DFT results

Sc4SbS3 in P6_3/mmc, No. 194 | HSE06 | calculated band-gap energy 0.00 eV